* CaZn2O3 [P31m]: r2SCAN meta-GGA mass density 4.489 g/cm^3, average nearest-neighbor distance 2.001 angstrom, cell parameter a 5.930 angstrom, c-axis lattice parameter 5.316 angstrom, Ca-site bond length averaged over the 4 nearest neighbours 2.200 angstrom
* tetragonal Ag3BiS4 [I-42m], at the lattice parameters of Ag3BiSe4: HSE06 hybrid DFT (remark: doubtful) calculated energy band gap 0.41 eV
* monoclinic RbK2InCl4 [P2/m], biaxial ε∥ = +1.5%, (001) plane: r2SCAN meta-GGA longest In bond length in the first coordination shell 3.246 angstrom, εzz (z normal to the (001) plane) -1.880 %
* rhombohedral HfSeH2 [R-3m], biaxial ε∥ = -3%, (0001) plane: r²SCAN+rVV10 strain energy Es 20.19 meV atom⁻¹, ⟨σ∥⟩ (tension positive) -8.840 GPa
* orthorhombic lithium tetraselenophosphate [Pmn21], at 3 GPa: evGW0@r²SCAN calculated energy band gap 3.66 eV
* cubic Pd3Si [Pm-3m]: MACE-MPA-0 (machine-learned potential) bulk modulus B0 185 GPa
* monoclinic YMoO4 [C2/c]: MACE-MPA-0 (machine-learned potential) bulk modulus B0 144 GPa
* triclinic ordered In0.5Al0.5S [P-1]: r2SCAN meta-GGA formation energy per atom -0.98 eV per atom
* hexagonal W2C3 [P63/mmc]: HSE06+D3(BJ) N(E) within ~0.2 eV of EF 0.123 states/eV per atom
* Li4SSe [P4/mmm]: PET-MAD-S 1.6 (machine-learned potential) G_Hill 31.81 GPa, Hill-averaged Young's modulus 74.24 GPa, elastic modulus C11 80.13 GPa, elastic modulus C12 13.87 GPa, elastic modulus C13 17.15 GPa, elastic modulus C33 77.79 GPa
* KLiMgSe2 [I-4m2]: TM formation energy per atom -1.31 eV per atom
* cubic BaCrO3 [Pm-3m], at the lattice parameters of BaMoO3: r2SCAN meta-GGA (remark: without LO-TO splitting) highest optical phonon frequency at Γ 414 cm^-1
* BaCa2P2 [P-3m1], +3% uniaxial strain along [11-20], other dimensions held: DFT-LDA strain energy Es 5.884 meV atom⁻¹, uniaxial stress (+ tensile, − compressive) 2.240 GPa
* orthorhombic ScCoC2 [Amm2]: DFT (PBEsol) formation energy per atom -0.41 eV per atom
* monoclinic SnGe5P6 [Cm]: r²SCAN+D3(BJ) mass density 4.114 g/cm^3, average nearest-neighbor distance 2.355 angstrom, cell parameter a 6.362 angstrom, b 11.02 angstrom, c-axis lattice parameter 7.974 angstrom, lattice angle β of the conventional cell 105.4 deg
* orthorhombic TaCo3 [Fmmm]: DFT (PBEsol) (remark: doubtful: it relaxed to a cell whose proportions differ from the given one's by over 8%) N(E) within ~0.4 eV of EF 1.209 states/eV per atom, spin polarisation near the Fermi level -28.43 %, maximum local spin moment 0.907 Bohr magnetons